Computed values

We ran r2SCAN+rVV10 on NaTlSr2Cl6 in R3, #146 and found that its distance to the next valence band is 0.87 eV.
We ran r2SCAN on K2CaThF8 in I-4m2, #119 and found that its distance to the next valence band is 0.02 eV.
We ran r2SCAN on K2Pt(IO3)6 in R-3, #148 and found that its distance to the next valence band is 0.00 eV.
When Hg3O2Cl2 in P21/c, #14 is calculated with r2SCAN, the distance to the next valence band is 0.00 eV.
When K3Ca2NbO6 in C2/m, #12 is calculated with r2SCAN, the distance to the next valence band is 0.00 eV.
We ran r2SCAN+rVV10 on BiInSe3 in Pnma and found that its distance to the next valence band is 0.00 eV.
We ran r2SCAN+rVV10 on C11H10O4 in P-1, #2 and found that its distance to the next valence band is 0.23 eV.
When Na3PO2S2 (sodium dithiophosphate) in Pbca, #61 is calculated with r2SCAN, the distance to the next valence band is 0.00 eV.
When Ag5ClF4 in I4/m, #87 is calculated with r2SCAN, the distance to the next valence band is 0.02 eV.
We ran r2SCAN on BaSn2O3 in Cmcm and found that its distance to the next valence band is 0.62 eV.
When C30H44N2O4 in P-1, #2 is calculated with r2SCAN+rVV10, the distance to the next valence band is 0.61 eV.
When YScWO6 in P-31c, #163 is calculated with r2SCAN, the distance to the next valence band is 0.00 eV.
When CsBr2F11 in I4/mcm, #140 is calculated with r2SCAN, the distance to the next valence band is 0.00 eV.
We ran r2SCAN on Na2LiInP2 in Ibam, #72 and found that its distance to the next valence band is 0.07 eV.
We ran r2SCAN+rVV10 on Tl3YCl6 in C2 and found that its distance to the next valence band is 0.11 eV.
We ran r2SCAN+rVV10 on SrHfS3 (strontium hafnium sulfide) in R-3, #148 and found that its distance to the next valence band is 0.08 eV.
We ran r2SCAN+rVV10 on RbSr2LaBr8 in P2/m, #10 and found that its distance to the next valence band is 0.18 eV.
When Ba2InAsSe5 in Cmc21, #36 is calculated with r2SCAN+rVV10, the distance to the next valence band is 0.33 eV.
When SrCdZnO3 in P21/m, #11 is calculated with r2SCAN, the distance to the next valence band is 0.12 eV.
We ran r2SCAN on Sc2(SO3)3 in P63/m, #176 and found that its distance to the next valence band is 0.00 eV.
When CsEr2Cu3Se5 in Cmcm, #63 is calculated with r2SCAN, the distance to the next valence band is 0.00 eV.
We ran r2SCAN+rVV10 on K3Sm2DyS6 in C2/m, #12 and found that its distance to the next valence band is 0.00 eV.
We ran r2SCAN on Ba2P2O7 in Pnma and found that its distance to the next valence band is 0.00 eV.
We ran r2SCAN on FeAs4 in C2/c and found that its distance to the next valence band is 0.16 eV.
When Cd6GeO8 in Fm-3m, #225 is calculated with r2SCAN, the distance to the next valence band is 0.00 eV.
When tetragonal sodium thiophosphate is calculated with r2SCAN, the distance to the next valence band is 0.00 eV.
We ran r2SCAN+rVV10 on Nb4OTe9I4 in C2/c, #15 and found that its distance to the next valence band is 0.01 eV.
We ran r2SCAN on full-Heusler Fe2TaAl and found that its distance to the next valence band is 0.00 eV.
We ran r2SCAN on Y4(Te4O10)(SO4)4 in P-1, #2 and found that its distance to the next valence band is 0.01 eV.
We ran r2SCAN on Li2ErTmS4 in P2/m, #10 and found that its distance to the next valence band is 0.03 eV.
When Na2WO2F4 in Pbcn, #60 is calculated with r2SCAN, the distance to the next valence band is 0.00 eV.
We ran r2SCAN on AcScO2S in P4mm and found that its distance to the next valence band is 0.00 eV.